Q: What does r²SCAN give for Ru3 Sn7 (Im-3m)?
A: The magnetic moment per atom is 0.0 μB/atom.

Q: What does r²SCAN give for trigonal thallous molybdate?
A: The magnetic moment per atom is 0.0 μB/atom.